Computed values

When a platinum atom occupying an indium lattice site in thortveitite-type In2Ge2O7 (1/6 substitution) is calculated with mBEEF, the net spin moment of the cell is 1 μB and the largest spin moment on one atom is 0.630 μB.
When a free-standing 2D crystal of Zr3HfSe8 (#166) (1 ML) is calculated with GAM, the hole mass (harmonic mean over directions) is 0.188 m_e.
When Cd2NaKSb2 (#164) is calculated with PET-OMAD-S (machine-learned potential), the elastic constant C44 is 11.33 GPa, the Poisson's ratio (Hill average) is 0.263, the longitudinal speed of sound in a polycrystal is 2.830 km/s, the transverse speed of sound in a polycrystal is 1.606 km/s and the elastic Debye temperature is 173.0 K.
When neutral antisite aluminum on the nickel sublattice in Al3Ni2La (#191) (54-atom simulation cell, with respect to the elemental phases) is calculated with PBEsol, the formation energy is 0.48 eV.